| compound | space group | system | method | remark | result |
|---|---|---|---|---|---|
| rock-salt MgO:(B,N) with 1 B_Mg and 1 N_O in 16 formula units | - | lowest arrangement found, stress-free, space group Cm, pseudocubic axes a ≤ b ≤ c | PBEsol on r2SCAN+rVV10 geometries | this method missed its lab check | optical permittivity along a 3.26; optical permittivity along b 3.24; optical permittivity along c 3.24 |
| hexagonal La2O3 | P-3m1 | Si on La's site next to Y on La's site, charge 0, spin 1/2, about Cs symmetry, nucleus: La with 7 O at 2.35 to 2.76 Å, 3.98 Å from the atom with the most spin, mean of 2 alike | DD-PBE0 on HSE06 geometries | this charge is never the stable one | net spin on the atom (in its Voronoi cell) 0.006 electrons |
| HfO$_2$($\bar{1}$11) (monoclinic, hydroxylated, 2.3 terminal OH + 2.3 bridging OH + 2.3 H$_2$O per nm²) | - | C atom (in C2H6Al; bonded to 3 H and Al; C-Al 1.98 Å) of the adsorbed product of the step O-H* + AlMe3 → O-AlMe2* + CH4, coverage 0.76 per nm² | r2SCAN on r2SCAN+rVV10 geometries | the product may have lower forms | Bader charge of C (ground state) -0.60 e; Bader charge of C (with the core hole, counting its charge) -1.30 e; adsorbate's gain of Bader electrons with the core hole (which overstates the charge transfer) 0.12 |
| Si | #227 | substitutional Zr on the Si site at a perfect 60° dislocation, Burgers vector 1/2⟨110⟩, line along ⟨110⟩, glide plane (111), core structure: glide set, with a 5/7 ring and its core atoms paired along the line, one defect per 15.4 Å of line | HSE06 on r2SCAN geometries | the same calculation in r2SCAN missed its lab check | binding energy to the dislocation (positive if they attract, Fermi level 0.23 eV above the valence band) 1.87 eV; binding energy to the dislocation (positive if they attract, Fermi level 0.73 eV above the valence band) 1.69 eV |
| amorphous In-Ga-Zn-O (In:Ga:Zn = 5:1:6) | - | In atom (with a share of the trapped electrons; neighbours O at 2.16, 2.23 and 2.29 Å; nearest metal Zn at 2.89 Å; 2.73 Å from the defect) at interstitial H (charge -1; as a hydroxyl; nearest metals Zn at 2.5 Å, Zn at 2.6 Å, Ga at 2.7 Å, In at 2.7 Å and In at 2.8 Å) | HSE06 on r2SCAN geometries | such values missed their lab check, which had only other elements; a learned potential made the glass; it may ionize in a larger cell; metals trap two of the electrons, and in HSE06 such forms are almost never as stable as charge +1; includes a lasting rearrangement of the glass; the sign means little, as η is near 1 | quadrupole coupling C_Q of ¹¹⁵In 251 MHz; field-gradient asymmetry η 0.90 |
| non-crystalline In-Zn oxide of metal composition In:Zn = 1:1 | - | In atom (bonded to 4 O; 3.92 Å from the defect) at an O vacancy holding one H (charge +1; as H on metal; the missing O was bonded to 3 In; nearest metals In at 1.9 Å, In at 2.3 Å, In at 2.6 Å, Zn at 3.3 Å and Zn at 3.3 Å) | r2SCAN | not checked against measurements; a learned potential made the glass; includes a lasting rearrangement of the glass; without the cell's charged background, about 0.2 eV higher per unit of positive charge; with the core hole its sign may differ | initial-state In 1s binding-energy shift (relative to its element's mean in the defect-free film) 0.44 eV; initial-state In 1s binding-energy shift (relative to the same atom without the defect) -0.04 eV |
| amorphous HfO$_2$ film on amorphous InGaZn$_4$O$_7$ | - | O atom (bonded to 1 Ga at 1.85 Å and 3 Zn at 2.06 to 2.18 Å; 4.9 Å from the defect's centre; 5.9 Å into the amorphous InGaZn4O7 from the other interface) at an O vacancy (charge +2; 5.5 Å into the amorphous InGaZn4O7 from the interface) in a stack | r2SCAN ΔSCF on HSE06 geometries | atoms' shifts narrowly missed their lab check; one small model of the interface; includes a wider rearrangement of the stack | core-level O 1s binding-energy shift (relative to the mean line inside the amorphous InGaZn4O7 without the defect) 0.55 eV |
| alpha-Al$_2$O$_3$ | - | Ca$_\text{Al}$–Ca$_\text{Al}$ pair, in its lowest form at each charge | HSE06 | the supercell may bias an open shell's anisotropy; not checked against measurements | slope of the formation energy with tensile biaxial strain in the (001) plane (charge -1, Fermi level at the valence band top) -824 meV/%; slope of the formation energy with tensile strain under uniaxial stress along [100] (charge -1, Fermi level at the valence band top, minimum over orientations) -339 meV/%; slope of the formation energy with tensile strain under uniaxial stress along [100] (charge -1, Fermi level at the valence band top, maximum over orientations) -254 meV/% |